DFT results

[r²SCAN+rVV10] Ti4GaC3 MAX phase, partner: Ru(0001): DFT (r2SCAN+rVV10) work of adhesion to the ruthenium (0001) surface = 5.50 J m⁻², r2SCAN+rVV10 wetting ratio with Ru(0001) = 0.85
[r²SCAN+rVV10] titanium carbide Ti9C4 in P31m, partner: Ru(0001): DFT (r2SCAN+rVV10) work of adhesion to the ruthenium (0001) surface = 5.84 J m⁻², r2SCAN+rVV10 wetting ratio with Ru(0001) = 0.91